- Cd1 O3 Sr2 (Imm2, orthorhombic): hybrid DFT (HSE06) calculated largest gap near E_F 2.871 eV, calculated E_LUMO − E_HOMO 2.871 eV
- B1 Mg1 Pd1 Rh2 (P4/mmm, tetragonal), neutral Mg antisite on the Rh site, 30-atom cell: DFT (r2SCAN) average nearest-neighbor outward relaxation at the defect site 0.149 angstrom, largest displacement of a host atom 0.184 angstrom
- PtCu3 (Pm-3m), W substituting for Pt, 1 in 8: DFT (r2SCAN) substitution energy E_sub 2.8 eV
- Ag7Al3 (P-1), Pb substituting for Al (next to 12 Ag), 1 in 9: DFT (r2SCAN) N(E) within ~0.4 eV of E_F 0.258 states/eV per atom
- Fe2 Li1 P2 (Fmmm, orthorhombic): DFT-PBEsol V/N 12 Å³/atom
- Ga2 La5(001) surface (C2/c, monoclinic), 8.7 Å film: vdW-DF-cx work function Φ 1.7 eV
- N1 Y3 Zn1 (Pnma, orthorhombic), Ga incorporated on the Zn sublattice, 1 in 8: DFT-PBEsol substitution energy E_sub -0.7 eV
- Al2 Co3 Si1 (P4/mmm, tetragonal), Sn incorporated on the Al sublattice, 1 in 8: HISS N(E) within ~0.4 eV of E_F 0.232 states/eV per atom, spin polarization around the Fermi energy -2.97 %, net spin magnetization integrated over the cell 9.051 μB, max. atomic spin moment m_s 1.125 μB
- Cd1 Cu2 S4 Si1(100) surface (I-42m, tetragonal), 5.4 Å film: HISS calculated energy band gap 2.3 eV; vs experimental value: bulk Cd1 Cu2 S4 Si1 (orthorhombic, Pmn21): band gap 2.45 eV
- Hf6 N5(110) surface (C2/m, monoclinic), 9.1 Å film: DFT-PBEsol surface formation energy 2.5 J m-2
- C3 N2 Zr8(110) surface (C2/m, monoclinic), 5.6 Å film: DFT-PBEsol N(E) within ~0.2 eV of E_F 1.024 states/eV per atom
- Al1 C1 Fe1 La2 (P4/mmm, tetragonal): MACE-MPA-0 (machine-learned potential) modulus of rigidity (Hill average) 31.19 GPa, E_VRH 81.76 GPa, elastic tensor component C11 125.7 GPa, elastic tensor component C12 34.81 GPa, elastic tensor component C13 36.43 GPa, elastic tensor component C33 192.3 GPa
- Al1 As1 C2 Nb4 (P-6m2, hexagonal): SevenNet-0 (machine-learned potential) V/N 15 Å³/atom
- In1 La3 O3 (C2/m, monoclinic), neutral O vacancy (site 3 of 3), 28-atom cell, from the pure elements: optPBE-vdW (remark: doubtful: it includes the strain energy of another functional's geometry) ΔE_f 6.6 eV
- Au4 Ga2 In1(10-11) surface (R-3m, rhombohedral), 7.3 Å film: HISS calculated energy band gap 0.0 eV
- O4 V2 Zn1 (R3m, rhombohedral): DFT (r2SCAN) a 5.882 angstrom, unit cell dimension c 14.80 angstrom
- Pt2 Si1 (P31m, trigonal), W incorporated on the Pt sublattice (4-fold site), 1 in 18: MS-PBEl (remark: doubtful: it includes the strain energy of another functional's geometry) substitution energy E_sub 2.6 eV
- Li2ZnSi (P-3m1), Al substituting for Zn, 1 in 18: BEEF-vdW N(E) within ~0.4 eV of E_F 0.079 states/eV per atom
- Cu13 Pt2 (P-1, triclinic): rev-vdW-DF2 N(E) within ~0.4 eV of E_F 0.324 states/eV per atom
- In2Au2Sn (P-3m1), (0001) surface, 12.8 Å film: hybrid DFT (HSE06) (remark: doubtful) N(E) within ~0.2 eV of E_F 0.350 states/eV per atom
- B2 Ir1 (Pmmn, orthorhombic): HSE12s calculated energy band gap 0.0 eV
- Ga3 Ir1 Y2 (P63/mmc, hexagonal): DFT-PBEsol V/N 18 Å³/atom
- Hf1 Mg1 O3(10-11) surface (R-3, rhombohedral), 17.5 Å film: HSEsol E_vac − E_CBM 2.1 eV
- Sr2SbBr, (001) film, about 10 Å thick ({100} on the underlying cubic axes), with P for the outermost Sb: DFT (r2SCAN) VBM depth below vacuum 3.5 eV
- Co5 Ta3 Ti3 W1 (Imm2, orthorhombic): MACE-MPA-0 (machine-learned potential) V/N 14 Å³/atom
- Mg2VO3 (Immm): DFT-PBEsol max. atomic spin moment m_s 2.059 μB
- Cd5 Se6 Zn1 (P1, triclinic), neutral Se vacancy (site 5 of 6), 24-atom cell, from the pure elements: hybrid DFT (HSE06) ΔE_f 3.0 eV
- Ge2 In1 N8 Y3 Zn2 (C2, monoclinic): TPSSh calculated energy band gap 1.7 eV
- Ge2 Ni2 Ti1 Zr1(11-20) surface (R3m, rhombohedral), 4.0 Å film: r2SCAN+rVV10 E_vac − E_CBM 3.8 eV
- CaSnS2 (P4/nmm): DFT-PBEsol V/N 23 Å³/atom
- Ag1 Ru3 Ti4 (Fmmm, orthorhombic): DFT-PBEsol N(E) within ~0.4 eV of E_F 0.675 states/eV per atom
- Al2 Fe2 Ir2 Mn1 Ti1 (P-4m2, tetragonal), Ga incorporated on the Fe sublattice, 1 in 8: PBEsol+DMFT largest screened d-shell local moment in the paramagnetic phase 3.144 μB, largest instantaneous d-electron local moment 3.390 μB